First-principles data

HISS predicts that a (110) film of SrMnZrN3 (about 9 Å thick (on the ordered crystal's own axes), with Pb for the outermost Sr) has a magnetization M of 0.44 Bohr magnetons per atom.

BLYP predicts that tantalum-site zirconium in L12 TaRh3 (1 in 8) (remark: doubtful: it includes the strain energy of another functional's geometry) has a substitution energy of -0.67 eV.

PBEsol predicts that the (10-10) surface of Mg6ZnIn2 (P-62m) (7.0 Å film) has a workfunction of 3.95 eV.

r2SCAN gives the (110) surface of FeZn (P4/mmm) (5.4 Å film) an average distance from each atom to its closest neighbor of 2.519 Å, a slab thickness d between the centres of the outermost atoms of 3.735 Å and a shortest interatomic contact of 2.456 Å.

optB88-vdW gives güggenite (MgCu2O3) a DOS within ~0.4 eV of EF of 0.381 states/eV per atom.

r2SCAN+D3(BJ)-ATM gives the tetragonal vanadium(III) oxyfluoride(001) surface (P4_12_12) (7.6 Å film) a magnetization M of 0.67 Bohr magnetons per atom.

HISS gives the (11-20) surface of Mn2AuN (R-3m) (4.3 Å film) a largest local magnetic moment (spin contribution) of 3.820 μB.

MVS predicts that the (110) surface of Ti3Te4 (C2/m) (3.6 Å film) has a workfunction of 4.29 eV.

HSE06 predicts that bismuth-site ruthenium (site 2 of 2) in β-bismuth orthotantalate (1 in 4) has a cell length a of 5.585 Å, a unit-cell parameter b of 7.768 Å, a unit cell dimension c of 7.810 Å, a mean dopant–neighbour distance over the 7 closest atoms of 2.458 Å and a volume change per atom of 1.145 %.

PET-OMat-S (machine-learned potential) gives the (010) surface of V3WRu2 (Cmmm) (6.4 Å film) a γ_surf of 2.89 J/m2.

HSE06 gives gold-site tin in A15 Ta3Au (Pm-3n) (1 in 16) a DOS within ~0.4 eV of EF of 0.836 states/eV per atom.

PBEsol gives the trigonal Au6GeBi2(10-10) surface (P-3m1) (10.1 Å film) a γ_surf of 0.67 J/m2.

PBEsol gives monoclinic ordered Sn0.5Ge0.5 (P2_1) a formation enthalpy of 0.09 eV per atom.

PBEsol+D3 predicts that the (010) surface of La2OS2 (Cmc21) (7.6 Å film) has an electron affinity χ of 2.50 eV.

PBEsol gives MgPt3 (Cmmm) a DOS within ~0.4 eV of EF of 0.652 states/eV per atom, a Hill-averaged shear modulus GH of 86.75 GPa, a Hill Young's modulus EH of 229.4 GPa and a Poisson's ratio from the Hill-averaged bulk and shear moduli of 0.322.

HSE06 predicts that the trigonal Pb2CdSTe2(11-20) surface (P-3m1) (10.8 Å film) has a computed direct band gap of 1.486 eV.